H_O defect, a single H in place of O, in a-InGaZnO₄, charge -1, H coordinated by 2 Zn (1.66 Å, 1.75 Å), nearest-neighbour O of H at 2.69 Å
functional: r2SCAN meta-GGA
remark: a learned potential made the glass; this method's wavenumbers just missed their lab check
highest harmonic wavenumber of H: 1469 cm-1
Bader charge of H: -0.45 e